First-principles data

With r2SCAN, we obtain for La6RhZn5 [Immm] a width of hyperbolic range of 0.00 eV and a mean interband ε2 from 800 to 2500 nm of 39.
With r2SCAN, we obtain for Sr5Rh2Zn5 [C2/m] a width of hyperbolic range of 0.00 eV and a mean interband ε2 from 800 to 2500 nm of 32.
With r2SCAN, we obtain for Sr2Au3GaSn4 [P-4m2] a width of hyperbolic range of 0.00 eV and a mean interband ε2 from 800 to 2500 nm of 27.
Calculations on Sr3Pd3Cu2 [Cmcm] with r2SCAN yield a width of hyperbolic range of 0.00 eV and a mean interband ε2 from 800 to 2500 nm of 26.
With r2SCAN, we obtain for LiCa2Pd3 [R-3m] a width of hyperbolic range of 0.00 eV and a mean interband ε2 from 800 to 2500 nm of 28.
Calculations on MgMnPt2 [I4/mmm] with r2SCAN yield a width of hyperbolic range of 0.00 eV and a mean interband ε2 from 800 to 2500 nm of 45.
Calculations on SrCa2Mg9 [R-3m] with r2SCAN yield a width of hyperbolic range of 0.00 eV and a mean interband ε2 from 800 to 2500 nm of 40.
Calculations on Cu2Si [Cmcm] with r2SCAN yield a width of hyperbolic range of 0.00 eV and a mean interband ε2 from 800 to 2500 nm of 54.
Calculations on ordered LaNiGe0.5Si0.5 [P-6m2] with r2SCAN yield a width of hyperbolic range of 0.00 eV and a mean interband ε2 from 800 to 2500 nm of 37.
With r2SCAN, we obtain for CaPdGe2 [Immm] a width of hyperbolic range of 0.00 eV and a mean interband ε2 from 800 to 2500 nm of 33.
With r2SCAN, we obtain for NiRhPd [I4mm] a width of hyperbolic range of 0.00 eV and a mean interband ε2 from 800 to 2500 nm of 65.
With r2SCAN, we obtain for Ba2Pt3AuGa4 [P-4m2] a width of hyperbolic range of 0.00 eV and a mean interband ε2 from 800 to 2500 nm of 40.
With r2SCAN, we obtain for La2Rh2H5 [Imma] a width of hyperbolic range of 0.00 eV and a mean interband ε2 from 800 to 2500 nm of 11.
Calculations on BaAu4In4 [P42/nmc] with r2SCAN yield a width of hyperbolic range of 0.00 eV and a mean interband ε2 from 800 to 2500 nm of 46.
Calculations on Nb5In [Cmmm] with r2SCAN yield a width of hyperbolic range of 0.00 eV and a mean interband ε2 from 800 to 2500 nm of 53.
With r2SCAN, we obtain for Mo2MnFe3 [P63/mmc] a width of hyperbolic range of 0.00 eV and a mean interband ε2 from 800 to 2500 nm of 63.